First-principles data

1. diamond (C), $\mathrm{Li_{C}}$ center, charge -1, spin 1, about Cs symmetry, nucleus: Li with 6 C at 1.68 to 2.45 Å, part of the defect, 1.81 Å from the atom with the most spin: PBEsol on HSE06 geometries isotropic hyperfine constant a(⁷Li) 6.81 MHz, lithium-7 axial hyperfine parameter (A∥ − a$_{iso}$)/2 -2.61 MHz, ⁷Li quadrupolar coupling constant C$_Q$ 0.56 MHz, net spin within the atom's Voronoi cell 0.195 electrons
2. cubic titanium nitride (TiN) (Fm-3m), (100) cleavage through a layer of substitutional W on Ti sites, 2.79 W per nm² or 1 per 4 primitive cells of the plane, neutral cell, cut between atomic planes 2.12 Å apart, with Ti and N outermost on both sides: r2SCAN+rVV10 on r2SCAN geometries (remark: not checked against measurements) change in relaxed cleavage energy per tungsten atom (energy of segregation from the crystal to the cleaved surface, negative means embrittlement) -0.12 eV, relative change in relaxed work of separation with respect to the pure crystal -1.5 %, relaxed work of separation W$_{sep}$ (both surfaces combined) 3.52 J m-2
3. attack of HF on SiF$_3$-OAl(OH)$_2$(H$_2$O) (a cluster representing aluminum silicate) that breaks the Si–O bond in water, 3 further explicit waters, etchant at 1 mol/L, associative path: ωB97M-V/C-PCM//B3LYP-D4 (remark: this method missed its lab check; the metal has fewer neighbors than in many solids, so may react far more easily than its film; the metal may hold too few waters; forms with a further bridge, which can be much lower, were left out) Gibbs energy of activation at 25 °C taken as the largest increase from the reactants or any preceding minimum 40.7 kJ/mol, per-bond log10 TST rate (rate in s⁻¹) for 1 M etchant at T = 25 °C 5.7
4. clean MgO(100) surface, W atom (in F5W; bonded to 5 F, and to 2 O of the surface) of the adsorbed product of the step WF6 → WF5* + F*, coverage 0.71 per nm²: r2SCAN ΔSCF on r2SCAN+rVV10 geometries (remark: not checked against measurements; the product may have lower forms; less sure, as electrons probably drifted into a level that the hole pulls down; less sure for a transition metal in a compound) W 4f7/2 chemical shift referenced to the tungsten atom bonded to 6 F in the free WF$_6$ molecule -4.90 eV, final-state component ΔE$_{final}$ of the W 4f7/2 shift from W bonded to 6 F in WF$_6$ gas -1.53 eV
5. hafnium zirconium oxide (HfZrO$_4$) (Pc), $\mathrm{Al_{Zr}}$–$\mathrm{Ta_{Hf}}$, polar orthorhombic phase, Hf and Zr in alternate (001) planes, charge -1, spin 1/2, about C1 symmetry, nucleus: O with 1 Ta at 2.01 Å, 1 Zr at 2.14 Å and 1 Hf at 2.16 Å, 2.01 Å from the atom with the most spin: r2SCAN on HSE06 geometries eQV_zz/h at the ¹⁷O nucleus 1.83 MHz, net spin within the atom's Voronoi cell 0.026 electrons
6. amorphous GaZnO_x (Ga/Zn = 5/1), Ga atom (neighbours O at 1.92, 1.96 and 1.99 Å; H at 1.61 and 1.87 Å; nearest metal Ga at 3.02 Å; 1.61 Å from the defect) at an O vacancy holding two H (charge 0; as two H on metals; the missing O was bonded to 2 Ga and 1 Zn; nearest metals Ga at 1.7 Å, Ga at 1.9 Å, Zn at 2.0 Å, Ga at 3.0 Å and Ga at 3.2 Å): HSE06 ΔSCF on r2SCAN geometries (remark: not checked against measurements; a learned potential made the glass) Ga 2p binding energy relative to the average for gallium in the defect-free film 0.14 eV
7. c-BAs, $\mathrm{Si_{B}}$–$\mathrm{Si_{B}}$, in its lowest form at each charge: HSE06 hybrid DFT (remark: the pair may not be bound; not checked against measurements) lowest diagonal component of the elastic dipole tensor in its principal axes, for charge state +2 and a Fermi level at the valence band edge (positive if it swells the crystal) 24.6 eV, second-largest principal value of the elastic dipole tensor P$_{ij}$ at q = +2 with the Fermi level at the valence band edge (positive sign for expansion) 26.2 eV, maximum principal elastic dipole, charge +2, E$_F$ − E$_{VBM}$ = 0 (positive for expansion) 26.2 eV
8. Ir(111) slab with a p(2×2) array of O adatoms in threefold fcc positions (¼ monolayer), C atom (in C7H9; bonded to H and 2 C; C-C 1.39 to 1.40 Å) of the adsorbed product of the step Ru(EtCp)2 → Ru(EtCp)* + EtCp*, coverage 0.98 per nm²: RPBE ΔSCF on r2SCAN+rVV10 geometries (remark: its lab check passed, but had no case like this; the product may have lower forms) BE(C 1s) relative to the Fermi edge with single-line experimental calibration 283.73 eV
9. Hf$_{0.5}$Zr$_{0.5}$O$_2$ (Pca2₁) doped with Ce at 12.5% of the cation sublattice, clamped to the polar phase's (111) plane at 0% biaxial strain, in its own lowest orientation, one quasi-random Hf14Zr14Ce4O64 cell: r2SCAN+rVV10 (remark: not checked against measurements) energy difference from the polar Pca2_1 film, E − E$_{film}$(Pca2_1) 0.0 meV per formula unit
10. a-HfO$_2$/a-In$_3$GaZn$_2$O$_8$ stack, Hf atom (bonded to 7 O at 2.05 to 2.63 Å; 3.5 Å from the defect's centre; 2.4 Å into the amorphous HfO2 from the interface) at an O vacancy (charge +2; 0.4 Å into the amorphous HfO2 from the interface) in a stack: HSE06 ΔSCF (remark: atoms' shifts narrowly missed their lab check; one small model of the interface; includes a wider rearrangement of the stack; atoms move off their sites; the frozen core made Hf's shifts 21% too large in test molecules) Hf 4f core-level shift with respect to the mean binding energy in the interior of a-HfO$_2$ without the defect 0.76 eV
11. hexagonal GaN, $\mathrm{Cd_{Ga}}$–$\mathrm{Cd_{Ga}}$, net spin 3 μB at charge +1 and 2 μB at charge 0: HISS (remark: the spin is unsure; such values missed their lab check) FWHM at 0 K of the luminescence from electron capture by a centre of charge +1 0.40 eV
12. bare Pt(111), C atom (in CO; bonded to O, and to Pt of the surface) of reacted Mo(CO)6 (split into C5MoO5 (on Pt) and CO (on Pt)), coverage 0.94 per nm²: PBEsol ΔSCF on r2SCAN+rVV10 geometries (remark: not checked against measurements; other products may be lower) C 1s core-level shift (work function of the adsorbate-free surface added) with respect to C bound to O and Mo in gaseous molybdenum hexacarbonyl -0.93 eV
13. aqueous cleavage of the Si-Si bond of SiH(NH2)2-SiH3 (a cluster model of silicon-rich nitride) by water, 3 further explicit waters, in pure water, associative path: r2SCAN-D4/SMD//B3LYP-D4 (remark: this method missed its lab check; the change with temperature is unreliable) per-bond log10 TST rate (rate in s⁻¹) in water alone at T = 80 °C 3.0, per-bond log10 TST rate (rate in s⁻¹) in water alone at T = 160 °C 3.3
14. rhombohedral BaTiO$_3$, $\mathrm{Mo_{Ba}}$ center: HSE06 hybrid DFT (remark: this charge state isn't settled) nearest-neighbour Mo–O distance, charge state +4 1.64 angstrom, Mo off-site displacement, q = +4 1.17 angstrom, nearest-neighbour Mo–O distance, charge state +3 1.64 angstrom, Mo off-site displacement, q = +3 1.10 angstrom, nearest-neighbour Mo–O distance, charge state +2 1.97 angstrom, Mo off-site displacement, q = +2 1.14 angstrom
15. the reaction Ti(cyclo[CCHCHCHCH])(N(CH3)2)3* → Ti(N(CH3)2)3* + cyclo[CCHCHCHCH]* on Si/Ti-terminated C54-TiSi2(131) (axes a < b < c): harmonic transition-state theory on r2SCAN+rVV10//rev-vdW-DF2 (remark: the same calculation in rev-vdW-DF2 missed its lab check on barriers; the barrier may be too low, as DFT didn't follow the whole path) base-10 logarithm of the per-site reverse rate constant in s⁻¹ at 300 °C and unit coverages -9.3
16. amorphous mixed oxide of indium, gallium and zinc in the atomic proportions 2:1:3, In atom (bonded to 5 O; to 6 O without the defect; 2.49 Å from the defect) at an O vacancy holding two H (charge +2; as one H on metal and a hydroxyl; the missing O was bonded to 4 In; nearest metals In at 2.2 Å, In at 2.2 Å, In at 2.5 Å, Zn at 3.0 Å and In at 3.1 Å): LAK on r2SCAN geometries (remark: such values missed their lab check, which had only other elements; a learned potential made the glass; includes a lasting rearrangement of the glass) QCC C_Q for In-115 267 MHz